Task: estimate the transition-state theory on ωB97M-V//r²SCAN+rVV10 result for (2,4-dimethylpentadienyl)(ethylcyclopentadienyl)ruthenium adsorbed on amorphous SiO<sub>2</sub> with 4.1 OH/nm² (in-plane cell area 1.45 nm²) (remark: not checked against measurements; one patch of a glass that a learned potential made; the slab has a lower form).
Answer: Arrhenius E<sub>a</sub> for molecular desorption at 250 °C 1.19 eV, decadic logarithm of the molecular desorption rate constant in s⁻¹ at 150 °C 4.0, decadic logarithm of the molecular desorption rate constant in s⁻¹ at 250 °C 6.8, decadic logarithm of the molecular desorption rate constant in s⁻¹ at 350 °C 8.6 and decadic logarithm of the molecular desorption rate constant in s⁻¹ at 450 °C 9.9

Task: estimate the ωB97M-V//ωB97X-D3(BJ) result for the gas-phase dissociative electron attachment e⁻ + MoCp(NH2)2 → Mo(NH2)2 + Cp⁻ (remark: not checked against measurements; a ground state's spin is unsure).
Answer: thermodynamic threshold energy at 0 K 1.67 eV

Task: estimate the RPBE//rev-vdW-DF2 result for SiH<sub>2</sub>I on Si-terminated tetragonal MoSi<sub>2</sub>(112) with 12.1 preadsorbed O atoms per nm² (slab cell with a surface area of 1.24 nm²) (remark: the same calculation in rev-vdW-DF2 missed its lab check on clean surfaces; the surface itself rearranges; the layer has a lower arrangement that the search missed; may include a further rebuilding of the surface).
Answer: formation energy referenced to gas-phase SiH<sub>4</sub>, HI and H<sub>2</sub> -0.35 eV and weakening of adsorption relative to the clean surface (positive if weaker) 0.78 eV

Q: What does DFT (r2SCAN) give for the V<sub>Si</sub> defect in osmium monosilicide (Pm-3m, no. 221)?
A: The defect relaxation volume (108-site supercell) is -5.1 Å³.